First-principles data

[PBE0-1/3] HgCd2MgS4 (I-42m, No. 121): calculated band-gap energy = 3.4 eV
[DFT (PBEsol)] Ga3InAsSb3 (Pmm2, No. 25): calculated band-gap energy = 0.0 eV
[DFT (PBEsol)] Cu6TaTi2 (P6/mmm, No. 191): density of states within about 0.2 eV of the Fermi energy = 0.501 states/eV per atom
[DFT (PBEsol)] ZnCo6Mn5 (Cmmm, No. 65): D_calc = 8.711 g/cc, average nearest-neighbor distance = 2.401 Å, lattice parameter a = 3.961 Å, unit cell dimension b = 11.88 Å, unit cell dimension c = 5.617 Å, average Zn-site bond length (8 nearest neighbors) = 2.472 Å